[the study of adsorption in HSE06 (starting from r2SCAN's structures)] Au3ScZn2(0001) surface (P-3m1, #164): HSE06 adsorption energy of H = 0.05 eV, energy of adsorption of CO from the Heyd–Scuseria–Ernzerhof (HSE06) functional = -0.54 eV, HSE06 adsorption energy difference E_ads(H) − E_ads(CO) = 0.59 eV
[the study of adsorption in HSE06 (starting from r2SCAN's structures)] Ni2Pt4Si3(103) surface (I4/mmm, #139): HSE06 adsorption energy of H = -0.06 eV, HSE06 adsorption energy of S = -0.59 eV, HSE06 adsorption energy of H relative to that of S = 0.53 eV
[the study of adsorption in HSE06 (starting from r2SCAN's structures)] ScHfN2 (P4/nmm), (001) surface: HSE06 adsorption energy of H = -0.41 eV
[the study of adsorption in HSE06 (starting from r2SCAN's structures)] NbO5V(001) surface (P4/n, #85), slab: large: HSE06 adsorption energy of H = -0.56 eV
[the study of adsorption in HSE06 (starting from r2SCAN's structures)] N3Nb2(001) surface (P-4m2, #115): HSE06 adsorption energy of H = -1.27 eV
[the study of adsorption in HSE06 (starting from r2SCAN+rVV10's structures)] Ni5Zn3GaAs (R3m), (0001) surface (remark: on one of two sides that nearly tie): HSE06 adsorption energy of H = -0.44 eV
[the study of adsorption in HSE06 (starting from r2SCAN's structures)] Al10MgMo5Zn4(312) surface (I4/m, #87): HSE06 adsorption energy of H = -0.83 eV, HSE06 adsorption energy of N = -1.75 eV, HSE06 adsorption energy of H relative to that of N = 0.92 eV
[the study of adsorption in HSE06 (starting from r2SCAN's structures)] Ge2Ta(311) surface (Fddd, #70): HSE06 adsorption energy of H = -0.20 eV, HSE06 adsorption energy of Cl = -1.60 eV, HSE06 adsorption energy of H relative to that of Cl = 1.40 eV
[the study of adsorption in HSE06 (starting from r2SCAN's structures)] Al2Cu3Y(110) surface (Cmmm, #65): HSE06 adsorption energy of H = -0.74 eV, HSE06 adsorption energy of N = -1.59 eV, HSE06 adsorption energy of H relative to that of N = 0.85 eV
[the study of adsorption in HSE06 (starting from r2SCAN's structures)] GeSiW(001) surface (I4mm, #107): HSE06 adsorption energy of H = -0.76 eV, HSE06 adsorption energy of Cl = -1.42 eV, HSE06 adsorption energy of H relative to that of Cl = 0.66 eV
[the study of adsorption in HSE06 (starting from r2SCAN's structures)] GeHfSi(010) surface (Cmcm, #63), slab: large: HSE06 adsorption energy of H = -0.12 eV, energy of adsorption of OH from the Heyd–Scuseria–Ernzerhof (HSE06) functional = -0.07 eV, HSE06 adsorption energy difference E_ads(H) − E_ads(OH) = -0.06 eV
[the study of adsorption in HSE06 (starting from r2SCAN's structures)] Ag5Cl(0001) surface (P-3m1, #164): HSE06 adsorption energy of H = 0.00 eV, energy of adsorption of CO from the Heyd–Scuseria–Ernzerhof (HSE06) functional = -0.01 eV, HSE06 adsorption energy difference E_ads(H) − E_ads(CO) = 0.00 eV